Simulation summary

Calculations on the gas-phase oxidative addition Rh(acac)(cod) + HCl → RhH(acac)(cod)Cl (acac: acetylacetonate, cod: 1,5-cyclooctadiene) with transition-state theory with Eckart tunneling on PBE0-D3(BJ)//ωB97X-D3(BJ) (remark: the same calculation in ωB97M-V missed its lab check on rates; may be far slower at low pressure) yield a log10 of the rate constant in cm³ molecule⁻¹ s⁻¹ (100 °C, high-pressure limit) of -20.7, a log10 of the rate constant in cm³ molecule⁻¹ s⁻¹ (200 °C, high-pressure limit) of -19.2, a log10 of the rate constant in cm³ molecule⁻¹ s⁻¹ (300 °C, high-pressure limit) of -18.1 and a log10 of the rate constant in cm³ molecule⁻¹ s⁻¹ (400 °C, high-pressure limit) of -17.4.